crystal; symmetry; system; functional; remark; highest power factor normalised by the relaxation time at 300 K [×10¹⁰ W/(m K² s)]; highest power factor normalised by the relaxation time at 600 K [×10¹⁰ W/(m K² s)]; highest power factor normalised by the relaxation time at 900 K [×10¹⁰ W/(m K² s)]
CaNb2O4; Pbcm, No. 57; holes; HSE06 + spin-orbit coupling; -; 3.4; 9.2; 17
PbS2; Pa-3; electrons; r2SCAN + spin-orbit coupling; The undoped crystal's own electrons and holes change the coefficient by 10 μV/K or more up to 10¹⁸ per cm³ at 600 K and up to 10¹⁹ at 900 K, and the second set's often at heavier doping and lower temperature too. Those values, of which some even have their sign reversed, hang on the gap, and on giving electrons and holes the same relaxation time. r2SCAN usually makes a gap too narrow. HSE06 gives these bands a gap of 1.00 eV; 25; 41; 46
ScInO3; R-3, No. 148; holes; r2SCAN + spin-orbit coupling; -; 42; 51; 51
Ba2CdUO6; Fm-3m, No. 225; electrons; HSE06 + spin-orbit coupling; The electrons are so heavy that they may hop rather than move in bands, which the calculation assumes; 0.38; 0.19; 0.14